| Formula | Symmetry | Functional | Remark | Magnetic moment per atom [μ_B/atom] |
|---|---|---|---|---|
| orthorhombic PbBrCl | Pnma, no. 62 | r2SCAN+rVV10 | - | 0.00 |
| monoclinic ZnBe4S5 | Cm, no. 8 | HSE06 | - | 0.00 |
| cubic LuPt2In | Fm-3m, no. 225 | r2SCAN | - | 0.00 |
| trigonal Cs3LiAg2Te3 | P3m1, no. 156 | r2SCAN+rVV10 | - | 0.00 |
| orthorhombic antiperovskite Ca3AsN | - | r2SCAN+rVV10 | - | 0.00 |
| tetragonal SrAg4Cd2 | P42/mnm, no. 136 | r2SCAN | - | 0.00 |
| tetragonal NaAl5Ge | P4/nmm, no. 129 | r2SCAN+rVV10 | - | 0.00 |
| tetragonal PrNi4Sn2 | I4/mcm, no. 140 | r2SCAN | 4f moments left out | 0.00 |
| tetragonal PtBe | P4/mmm, no. 123 | PBEsol | - | 0.00 |
| orthorhombic NaTi2N3 | Cmc21, no. 36 | r2SCAN | - | 0.00 |
| tetragonal InTiNbO6 | P42nm, no. 102 | HSE06 | - | 0.00 |
| cubic TiRh2As | Fm-3m, no. 225 | PBEsol | - | 0.00 |